DFT results

| Formula | Symmetry | Functional | Density of states within about 0.2 eV of the Fermi level [states/eV per atom] | Mean Fermi velocity [10⁵ m/s] |
|---|---|---|---|---|
| TaRh | P4/mmm | WC | 0.763 | 6.110 |